Computed values

α-cristobalite SiO₂(101) surface with 4.9 OCH₃/nm², band of the antisymmetric C-H stretch of CH3 bonded to O (16 modes per cell), 1.6 nm² cell by r2SCAN+rVV10 (remark: such values missed their lab check in r2SCAN+rVV10) => min. harmonic freq. in the band 3071 1/cm, max. harmonic freq. in the band 3107 1/cm, harmonic infrared absorption frequency for surface-normal polarisation 3098 1/cm, harmonic wavenumber for an electric field parallel to the surface 3083 1/cm
Ge(100)-(2×1):H with one H bonded to each Ge of every dimer, band of the Ge-H stretch of GeH bonded to three Ge (4 modes per cell) at the reacting site before the step Ge-H* + Hf(NMe2)4 → Ge-Hf(NMe2)3* + HNMe2, 1.3 nm² cell by r2SCAN+rVV10 => min. harmonic freq. in the band 2054 1/cm, max. harmonic freq. in the band 2063 1/cm, harmonic infrared absorption frequency for surface-normal polarisation 2063 1/cm, harmonic wavenumber for an electric field parallel to the surface 2055 1/cm
Si(100)-(2×1):H with one H bonded to each Si of every dimer, band of the skeletal bend at N bonded to two C and Hf (mixed with the skeletal bend at Hf bonded to three N and Si; the higher in wavenumber of 2 such; 2 modes per cell) at the reacting site after the step Si-H* + Hf(NEtMe)4 → Si-Hf(NEtMe)3* + HNEtMe, 1.2 nm² cell by r2SCAN+rVV10 (remark: the product may have lower forms) => min. harmonic freq. in the band 425 1/cm, max. harmonic freq. in the band 434 1/cm, harmonic infrared absorption frequency for surface-normal polarisation 433 1/cm, harmonic wavenumber for an electric field parallel to the surface 425 1/cm
pristine α-Al₂O₃(0001), band of the rock of CH3 bonded to Si (mixed with the antisymmetric Si-C stretch of CH3 bonded to Si; the 3rd highest in wavenumber of 3 such; 2 modes per cell) at the reacting site after the step SiMe3(NMe2) → SiMe3* + NMe2*, 1.4 nm² cell by r2SCAN+rVV10 (remark: such values missed their lab check in r2SCAN+rVV10; the product may have lower forms) => min. harmonic freq. in the band 702 1/cm, max. harmonic freq. in the band 730 1/cm
β-Si₃N₄(0001) functionalized with NH₂ at 6.0/nm² and NH at 6.0/nm², band of the rock of NH2 bonded to Si (the higher in wavenumber of 2 such; 4 modes per cell) at the reacting site after the step N-H* + MoCl5 → N-MoCl4* + HCl, 1.5 nm² cell by r2SCAN+rVV10 (remark: such values missed their lab check in r2SCAN+rVV10; the product may have lower forms) => min. harmonic freq. in the band 840 1/cm, max. harmonic freq. in the band 910 1/cm
bare Al(111), band of the Al-Cl stretch of Cl bonded to Al and Mo (mixed with the motion of the slab's own bonds; 3 modes per cell) at the reacting site after the step MoOCl4 → MoOCl3* + Cl*, 1.1 nm² cell by r2SCAN+rVV10 (remark: such values missed their lab check in r2SCAN+rVV10; the product may have lower forms) => min. harmonic freq. in the band 317 1/cm, max. harmonic freq. in the band 330 1/cm
Si0.5Ge0.5(100)-(2×1), with one H on each dimer atom, band of the bend of GeH bonded to three Si (2 modes per cell) at the reacting site after the step Si-H* + MoO2Cl2 → Si-MoO2Cl* + HCl, 1.2 nm² cell by r2SCAN+rVV10 (remark: one random arrangement of the alloy; the product may have lower forms) => min. harmonic freq. in the band 560 1/cm, max. harmonic freq. in the band 569 1/cm
hydroxylated (-111) face of monoclinic-phase HfO₂ with singly coordinated OH at 2.3 nm⁻² and bridging OH at 2.3 nm⁻², band of the bend of OH bonded to two Hf (the 2nd highest in wavenumber of 5 such; 2 modes per cell) at the reacting site after the step (O)2HfCl2* + H2O → (O)2HfCl(OH)* + HCl (earlier: HfCl4 binds at O-H and loses Cl as HCl, then the grafted group loses Cl as HCl to another O-H), 1.3 nm² cell by r2SCAN+rVV10 (remark: such values missed their lab check in r2SCAN+rVV10; the product may have lower forms) => min. harmonic freq. in the band 924 1/cm, max. harmonic freq. in the band 929 1/cm